Calculated properties

c-Si, S_Si-Oᵢ, spin state with total moment 1 μB for defect charge +1 and 0 μB for defect charge 0, metastable form of the defect at charge 0 by DD-r2SCAN (remark: other motions may carry the capture; the carrier changes its orbital on the way; from an extrapolated curve; such barriers missed their lab check, and real ones can be far lower) → Marcus capture barrier (hole capture at charge 0) 0.62 eV
cubic In₂O₃, C_O, spin state with total moment 1 μB for defect charge +5 and 0 μB for defect charge +4, metastable form of the defect at charge +4 by HSE06 hybrid DFT (remark: it has rearranged away from the named sites; one charge is never the lowest (negative U); the same atoms are lower as another defect; an unsure charge correction; the host also self-traps holes; from an extrapolated curve; such barriers missed their lab check, and real ones can be far lower) → Marcus capture barrier (hole capture at charge +4) 0.22 eV
monoclinic HfO₂, W_Hf-V_Hf, spin state with total moment 1 μB for defect charge +1 and 0 μB for defect charge 0, metastable form of the defect at charge 0 by r2SCAN meta-GGA (remark: one charge is never the lowest (negative U); from an extrapolated curve; such barriers missed their lab check, and real ones can be far lower) → Marcus capture barrier (electron capture at charge +1) 0.94 eV
β-SiC, B_C, net spin moment: 2 μB for charge +1, 1 μB for charge 0 by HISS (remark: such barriers missed their lab check, and real ones can be far lower) → Marcus capture barrier (electron capture at charge +1) 2.15 eV, classical capture barrier from the configuration-coordinate curves (hole capture at charge 0) 0.00 eV, Marcus capture barrier (hole capture at charge 0) 0.01 eV